Simulation summary

compound	space group	system	functional	remark	result
clean α-Al₂O₃(0001) surface	-	N atom (bonded to 2 C and Zr, and to Al of the surface; one of 2 alike) of intact adsorbed ZrCp(NMe2)3, adsorbate coverage of 0.73 per nm²	PBEsol ΔSCF on r²SCAN+rVV10 geometries	not checked against measurements; partly dissociated, with a bond stretched by over 18%; at best metastable, as a reacted form is lower	N 1s chemical shift relative to N bonded to 2 C and Zr in gaseous cyclopentadienyltris(dimethylamido)zirconium, averaged over 3 such atoms 0.46 eV
Si₃N₄/Al₀.₂₅Ga₀.₇₅N (polar faces)	-	N atom (bonded to 2 Si at 1.72 to 1.77 Å and 1 Ga at 1.96 Å; 0.0 Å from the defect's centre; 1.3 Å into the amorphous Si3N4 from the interface at the metal face (0001) of Al0.25Ga0.75N) at an N dangling bond (backed by two Si and one Ga) (charge -1; 1.3 Å into the amorphous Si3N4 from the interface at the metal face (0001) of Al0.25Ga0.75N) in a stack	r²SCAN ΔSCF on HSE06 geometries	atoms' shifts narrowly missed their lab check; one small model of the interface	ΔEB(N 1s) relative to the same atom in the defect-free system -2.09 eV
bare m-HfO₂(001) surface	-	N atom (in C10H30N5Ta; bonded to 2 C and Ta, and to Hf of the surface; N-C 1.48 Å, N-Ta 2.70 Å, N-surface Hf 2.25 Å) of reacted Ta(NMe2)5 (split into C8H24N4Ta (on Hf and O) and C2H6N (on Hf)), adsorbate coverage of 0.95 per nm²	PBEsol ΔSCF on r²SCAN+rVV10 geometries	not checked against measurements; the surface is metastable, as it has a lower form; includes a rearrangement of the slab; other products may be lower	shift of the N 1s binding energy relative to N bonded to 2 C and Ta in gaseous Ta(NMe2)5, mean over 5 alike atoms 0.05 eV
clean NiSi(010) surface (indexed in Pnma with b as the shortest axis)	-	N atom (in C8H24N4Ta; bonded to 2 C and Ta; one of 2 alike) of reacted Ta(NMe2)5 (split into C8H24N4Ta (on Ni and Si) and C2H6N (on Ni and Si)), adsorbate coverage of 0.44 per nm²	RPBE ΔSCF on r²SCAN+rVV10 geometries	not checked against measurements; the thin slab distorts; the surface is metastable, as it has a lower form; other products may be lower; a charge-transfer final state, so the main line may lie higher	core-level N 1s binding-energy shift (relative to N bonded to 2 C and Ta in gaseous Ta(NMe2)5, a mean over 5 such atoms, after adding the adsorbate-free surface's work function) 0.23 eV
(101) face of alpha-cristobalite SiO₂ carrying 4.9 hydroxyls per square nanometre as single silanols	-	N atom (bonded to 2 C and Al; accepting an H bond from O; one of 3 alike) of intact adsorbed Al(NEt2)3, adsorbate coverage of 0.61 per nm²	HSE06 ΔSCF on r²SCAN+rVV10 geometries	not checked against measurements; at best metastable, as a reacted form is lower	core-level N 1s binding-energy shift (relative to N bonded to 2 C and Al in gaseous Al(NEt2)3) 0.05 eV
wurtzite GaN	P63mc	Sc on Ga's site next to Si on Ga's site, charge +1, atom: N with 1 Si at 1.75 Å, 2 Ga at 1.99 to 2.00 Å and 1 Sc at 2.12 Å, 1.8 Å from the defect	r²SCAN ΔSCF	such values missed their lab check	ΔEB(N 1s) relative to the perfect crystal 0.49 eV; initial-state component of the nitrogen 1s XPS chemical shift, referenced to the defect-free host 0.30 eV; final-state contribution to the N 1s core-level shift relative to the perfect crystal 0.19 eV
AlN (aluminum nitride)	-	scandium–vacancy complex (Sc_Al–Vac_Al), charge -3, atom: N with 3 Al at 1.78 to 2.32 Å and 1 Sc at 1.94 Å, 1.9 Å from the defect	HSE06 ΔSCF on r²SCAN geometries	such values missed their lab check	ΔEB(N 1s) relative to the perfect crystal -2.91 eV
bare hexagonal La2O3(0001)	-	N atom (bonded to 2 C and Si, and to La of the surface; one of 2 alike) of intact adsorbed SiMe2(NMe2)2, coverage 0.83 per nm²	r²SCAN ΔSCF on r²SCAN+rVV10 geometries	not checked against measurements; a little less sure, as it converged slowly	N 1s core-level binding energy minus that of N bonded to 2 C and one Si in SiMe2(NMe2)2(g) -1.62 eV; screening contribution to ΔBE(N 1s) relative to N bonded to 2 C and Si in gaseous (CH3)2Si[N(CH3)2]2 -1.40 eV
amorphous HfO2 between TiN(001) electrodes	-	N atom (bonded to 4 Ti at 2.05 to 2.12 Å and 1 Hf at 2.17 Å; 2.2 Å from the defect's centre; in the electrode's outer plane) at a Ti vacancy (in the electrode's outer plane) in a stack	r²SCAN ΔSCF	atoms' shifts narrowly missed their lab check; one small model of the interface; the stack has a lower, rebuilt form	ΔEB(N 1s) relative to the same atom in the defect-free system -0.74 eV
gaseous trimethylamine (NMe3)	-	N atom (bonded to 3 C), isolated molecule	all-electron r²SCAN ΔSCF on r²SCAN+rVV10 geometries	-	N 1s BE shift from N with 3 bonded H neighbors in NH₃ vapor -0.76 eV
amorphous InGaZnO₄ with 6.9 OH groups/nm²	-	N atom (bonded to 2 C and Hf; one of 2 alike) of intact adsorbed HfCp(NMe2)3, adsorbate coverage of 0.86 per nm²	r²SCAN ΔSCF on r²SCAN+rVV10 geometries	not checked against measurements; one small patch, and a learned potential made the glass; the surface is metastable, as it has a lower form	N 1s binding-energy shift relative to gas-phase HfCp(NMe2)3 (N bonded to 2 C and Hf), averaged over 3 atoms of this kind -0.31 eV; initial-state contribution to the N 1s core-level binding-energy shift relative to N bonded to 2 C and Hf in gaseous HfCp(NMe2)3, averaged over 3 such atoms 0.55 eV; relaxation contribution to the N 1s BE shift relative to N bonded to 2 C and Hf in the free HfCp(NMe2)3 molecule, a mean over 3 such atoms -0.86 eV
BN	F-43m	vacancy of N next to interstitial H, charge +2, atom: N with 4 B at 1.48 to 1.62 Å, 2.5 Å from the defect	PBEsol ΔSCF on r²SCAN geometries	such values missed their lab check; the H fills the vacancy	ΔEB(N 1s) relative to the perfect crystal 1.56 eV
hydroxylated m-ZrO₂(-111) termination (per nm²: 2.3 terminal OH, 2.3 μ-OH, 2.3 H₂O)	-	N atom (in C9H24HfN3; bonded to 2 C and Hf; one of 2 alike) of the adsorbed product of the step O-H* + Hf(NEtMe)4 → O-Hf(NEtMe)3* + HNEtMe, adsorbate coverage of 0.75 per nm²	HSE06 ΔSCF on r²SCAN+rVV10 geometries	not checked against measurements; the product may have lower forms	ΔBE(N 1s) relative to N bonded to 2 C and 1 Hf in Hf(NEtMe)4(g) -0.78 eV
hydroxylated wurtzite ZnO(0001) (5.6 bridging OH/nm²)	-	N atom (bonded to 2 C and Hf; one of 2 alike) of intact adsorbed Hf(NMe2)4, adsorbate coverage of 0.92 per nm²	HSE06 ΔSCF on r²SCAN+rVV10 geometries	not checked against measurements; the slab has an unscreened polarization field; a bond of the surface opens	N 1s core-level shift with respect to N bound to 2 C and Hf in gas-phase Hf(NMe2)4 -2.73 eV
bare C54-TiSi2(001)	-	N atom (bonded to 2 C and Hf; one of 2 alike) of intact adsorbed Hf(NEtMe)4, coverage 0.64 per nm²	RPBE ΔSCF on r²SCAN+rVV10 geometries	not checked against measurements; the thin slab distorts; the surface is metastable, as it has a lower form; the hole is probably overscreened in this small cell; a charge-transfer final state, so the main line may lie higher	core-level N 1s binding-energy shift (relative to N bonded to 2 C and Hf in gaseous Hf(NEtMe)4, after adding the adsorbate-free surface's work function) -0.82 eV
Si₃N₄/GaN (polar faces)	-	N atom (bonded to 3 Ga at 1.86 to 1.91 Å; 2.9 Å from the defect's centre; 1.0 Å into the GaN from the interface at the N face (000-1) of GaN) at an N vacancy (charge -1; 3.3 Å into the GaN from the interface at the N face (000-1) of GaN) in a stack	r²SCAN ΔSCF on HSE06 geometries	atoms' shifts narrowly missed their lab check; one small model of the interface	N 1s binding energy shift referenced to the average in the interior of defect-free GaN -1.34 eV